Task: estimate the DFT (r2SCAN) result for Mg4Al11O20 [R-3m].
Answer: rigidity modulus 107 GPa and E 272 GPa

Task: estimate the DFT (r2SCAN) result for AgPtO3 [#2].
Answer: atomic volume 13 A^3/atom

Task: estimate the DFT (r2SCAN) result for the (150) surface of MgSe [Cmcm].
Answer: IP 5.6 eV

Q: What does hybrid DFT (HSE06) give for Ag4WS5 [#82]?
A: The calculated Eg^dir is 1.31 eV and the calculated E_gap with SO coupling is 1.02 eV.

Q: What does a fit to the RPA's screening (on r2SCAN's bands) give for Ac2MgHfTe6 [#14]?
A: The range-separation parameter of the model dielectric function is 1.20 Å⁻¹.

Task: estimate the DFT (r2SCAN) result for BaCaCdGa2GeO8 [#7].
Answer: atomic volume 15 A^3/atom

Q: What does DFT (r2SCAN) give for ScPa3N4 [#129]?
A: The volumetric mass density is 11.48 g/cm3, the energy relative to competing phases is 49 meV/atom, the crystal binding energy relative to isolated atoms is 7.12 eV/atom and the density of states at the Fermi level is 0.56 per eV per atom.

Q: What does hybrid DFT (HSE06) give for NaNbTe2 [#187]?
A: The calculated band gap Eg is 0.7 eV.

Q: What does r2SCAN+rVV10 give for CuInZr2S6 [P-1]?
A: The atomic volume is 22 A^3/atom.

Q: What does DFT (r2SCAN) give for Na2LiCaCuMo3O12 [#73]?
A: The atomic volume is 13 A^3/atom.

Task: estimate the DFT (r2SCAN) result for Si5As6O25 [#146].
Answer: rigidity modulus 53 GPa and E 128 GPa

Task: estimate the vdW-DF-cx result for Bi3SbTeSe3S4 [#8].
Answer: volumetric mass density 6.58 g/cm3

Q: What does DFT (r2SCAN) give for Tl3Hf4Zr2N4 [P63/mmc]?
A: The net magnetic moment μ is 0.0 μB per atom.

Task: estimate the hybrid DFT (HSE06) result for In5Os(BO3)6 [#147].
Answer: calculated band gap Eg 2.3 eV

Task: estimate the the study of a defect (r2SCAN+rVV10, against HSE06's band edges) result for a hydrogen interstitial in montroydite (HgO) [#62].
Answer: ΔE_form(H_i, q = +1) at the VBM -1.14 eV and energy of formation of the defect with the Fermi energy at the gap centre, in the growth limit that favours it 0.50 eV

Q: What does DFT (r2SCAN) give for AgHgVO4 [#15]?
A: The rigidity modulus is 11 GPa and the E is 31 GPa.

Q: What does DFT (r2SCAN) give for Y2Ti3O9 [Pnma]?
A: The net magnetic moment μ is 0.0 μB per atom.

Q: What does DFT-PBEsol give for Mo2ZnN(20-21) [#194] (remark: perhaps lowered by a distortion)?
A: The surface energy per unit area is 2.2 J m⁻².

Task: estimate the DFT (r2SCAN) result for RaScO3 [#221].
Answer: volumetric mass density 7.02 g/cm3, energy relative to competing phases 92 meV/atom, crystal binding energy relative to isolated atoms 5.78 eV/atom and density of states at the Fermi level 0.69 per eV per atom

Q: What does DFT (r2SCAN) give for SrLaScIrSiO3(001) [#129]?
A: The surface energy per unit area is 0.9 J m⁻².

Task: estimate the hybrid DFT (HSE06) result for Be2PoTe [P-4m2].
Answer: calculated Eg^dir 2.36 eV, calculated E_gap with SO coupling 1.41 eV, volumetric mass density 6.25 g/cm3 and energy relative to competing phases 6 meV/atom

Task: estimate the hybrid DFT (HSE06) result for Hf15RuO32 [#1].
Answer: calculated E_gap with SO coupling 2.28 eV

Q: What does DFT (r2SCAN) give for ScBO3 [#15]?
A: The rigidity modulus is 67 GPa and the E is 174 GPa.

Task: estimate the r2SCAN+rVV10 result for Sr2SF2 [#139].
Answer: volumetric mass density 4.25 g/cm3, energy relative to competing phases 74 meV/atom and crystal binding energy relative to isolated atoms 5.24 eV/atom

Q: What does r2SCAN+rVV10 give for Cs2Zr5N6 [#147]?
A: The formation energy per atom is -1.6 eV/atom.

Q: What does hybrid DFT (HSE06) give for Zn3Ni2F14 [#148]?
A: The calculated Eg^dir is 2.60 eV.

Q: What does DFT (r2SCAN) give for LaYSn6 [#225]?
A: The atomic volume is 27 A^3/atom.

Q: What does r2SCAN+rVV10 give for PbThO4 [#14]?
A: The formation energy per atom is -2.6 eV/atom.

Task: estimate the r2SCAN+rVV10 result for Cr23OsO72 [Pm].
Answer: atomic volume 14 A^3/atom

Task: estimate the DFT (r2SCAN) result for ScV3O9 [#15].
Answer: net magnetic moment μ 0.0 μB per atom

Q: What does HSEsol give for Mg17Zn5Ga2Se24 [#6]?
A: The atomic volume is 25 A^3/atom.

Task: estimate the r2SCAN+rVV10 result for BaHgSe2 [#36].
Answer: B0 40 GPa